Calculated properties

| compound | symmetry | functional | root-mean-square displacement of Au along one axis at 298 K by r2SCAN [Å] |
|---|---|---|---|
| Na2Au | I4/mcm | r2SCAN, harmonic | 0.128 |